First-principles data

DFT-r2SCAN run on Co₂₀B₇ in I4, tetragonal finished: ΔE_f = -0.08 eV atom⁻¹
DFT-r2SCAN run on Ta₁₀Ni₂Rh₃ in Pnnm, orthorhombic finished: K_0 = 234 GPa
DFT-r2SCAN run on YHf₂WRe₅(111) surface in Cmcm, orthorhombic finished: surface energy γ = 2.85 J/m2
DFT-HSE06 run on Zn₇Ga₂Ge₃O₁₆ in P2, monoclinic finished: calculated smallest direct band-gap energy E_g,dir = 3.74 eV
DFT-HSE06 run on Na4Si3B3O12Br in P-43n finished: calculated smallest direct band-gap energy E_g,dir = 6.96 eV
DFT-PBEsol run on Hf4Ti2Ta6Re3Au4 in Cmmm finished: calculated bandgap energy = 0.00 eV
r²SCAN+rVV10 run on PtRuP₈F₂₄(100) surface in Amm2, orthorhombic (remark: perhaps lowered by a distortion) finished: surface energy γ = 0.10 J/m2
G0W0@r²SCAN (with r²SCAN's spin-orbit coupling added) run on NiAs-type magnesium telluride finished: smallest direct bandgap in single-shot GW (G₀W₀) with spin–orbit effects = 3.16 eV, calculated energy difference between the lowest direct and fundamental quasiparticle gaps (G₀W₀ including spin–orbit coupling) = 1.33 eV
DFT-r2SCAN run on monoclinic Y2O3 in C2/m finished: theoretical density = 5.45 g/cc, E_hull (compound itself excluded from the hull) = 34 meV per atom, cohesion energy = 7.19 eV atom⁻¹; vs measured: density 5.43 g/cm³ (monoclinic); Y2O3 (cubic, Ia-3): cohesive energy 7.2726 eV per atom (0 K)
r²SCANh run on Ti₈Si₁₆O₄₇Se in P1, triclinic finished: calculated bandgap energy = 2.87 eV
DFT-r2SCAN run on Nb₅Si₂S₄ in I4/mcm, tetragonal finished: ΔE_f = -0.77 eV atom⁻¹
DFT-r2SCAN run on Zr₂₉Si₈C₈N₃₀(0001) surface in P3̄m1, trigonal finished: surface energy γ = 3.27 J/m2
DFT-r2SCAN run on ordered W₀.₅Mo₀.₅O₃ in P2₁, monoclinic, neutral O vacancy defect (VO) finished: change in net spin moment caused by a single vacancy = 0.00 μ_B
r²SCANh run on CaBe₈N₆ in C2/m, monoclinic finished: volume per atom = 7.4 Å³/atom
PET-MAD, anharmonic (SCPH), on a structure that the potential relaxed and DFT didn't run on CsMoReO₇ in Cmc2₁, orthorhombic, temperature: 300 finished: lowest static phonon frequency in the supercell at 300 K (SCPH, machine-learned potential) = 14 1/cm, static frequency of the softest cell-doubling mode at 300 K (SCPH, machine-learned potential) = 14 1/cm, anharmonicity measure σ including zero-point motion at 300 K from SCPH with a machine-learned potential = 0.23, SCPH phonon free energy at 300 K using a machine learning interatomic potential = 28.6 meV per atom, minimum T with no imaginary phonon modes (SCPH + MLIP) = 0.0 K, anharmonicity score at 300 K for classical nuclei from SCPH with an ML potential = 0.25
DFT-r2SCAN run on LiSiB(100) surface in Pnma, orthorhombic finished: surface energy γ = 0.70 J/m2
r²SCAN+rVV10 run on In₆As₂Se₅S in Pm, monoclinic finished: shear modulus G = 15 GPa, tensile modulus = 39 GPa
the study of doping limits (r²SCAN+rVV10, against HSE06's band edges) run on Hg5Cd11P32 in P1 finished: depth of the n-type pinning level below the bottom of the conduction band = 0.28 eV, p-type dopability limit above the valence band edge = -0.11 eV
r²SCAN+D4 run on Ti2NbCl3 in C2/m finished: ΔE_f = -1.26 eV atom⁻¹
r²SCAN+rVV10 run on Ra4In7AlTe16 in Pm finished: volume per atom = 39.3 Å³/atom
DFT-r2SCAN run on HgZrO₃ in R3̄c, rhombohedral finished: magnetization M = 0.00 μB per atom
DFT-r2SCAN run on Mo4PdHg in Pmma finished: theoretical density = 11.77 g/cc, cohesion energy = 4.45 eV atom⁻¹, density of states at the Fermi level = 0.621 per eV per atom
DFT-r2SCAN run on Dy₅Os₂O₁₂ in C2/m, monoclinic finished: ΔE_f = -3.01 eV atom⁻¹
DFT-r2SCAN run on Ti₂Mo₂Ru(001) surface in I4/mmm, tetragonal finished: surface energy γ = 2.93 J/m2
r²SCANh run on luzonite-type In₀.₂₅Ga₀.₇₅P finished: ΔE_f = -0.49 eV atom⁻¹
r²SCAN+rVV10 run on Na₂HfGeO₅ in Cmc2₁, orthorhombic finished: volume per atom = 12.9 Å³/atom
DFT-HSE06 run on LaTiSbO₆ in P312, trigonal finished: calculated smallest direct band-gap energy E_g,dir = 4.88 eV, calculated band gap with SOC = 4.74 eV, theoretical density = 5.51 g/cc, E_hull (compound itself excluded from the hull) = -13 meV per atom
DFT-HSE06 run on kesterite Ag₂CdSnS₄ finished: calculated bandgap energy = 1.47 eV
DFT-r2SCAN run on Pt2ZnAl in P21, (100) surface (remark: on (100), C next to Pt, O to Al and Zn) finished: DFT-r2SCAN reaction barrier for CO₂ dissociation from the adsorbed molecular precursor = 0.61 eV, r²SCAN barrier height E_b for dissociative chemisorption of gaseous CO₂ = 0.45 eV, CO₂ dissociation TS energy (r2SCAN) = 0.45 eV
HSEsol run on ordered In₀.₈Ga₀.₂As in I4̄, tetragonal finished: calculated bandgap energy = 0.57 eV; vs measured: In0.8Ga0.2As (alloy, F-43m): band gap 0.51 eV (film, 300 K, direct, epitaxial single crystal on (100) GaAs, n = 1e17 to 1e18 cm-3, electroreflectance)
RPA on RPBE's orbitals, for r²SCAN+rVV10's lowest face run on AcS in Fm3̄m, cubic finished: RPA surface energy = 0.75 J/m2
DFT-r2SCAN run on ZrFe₂Si₂(116) surface in I4/mmm, tetragonal finished: surface energy γ = 1.98 J/m2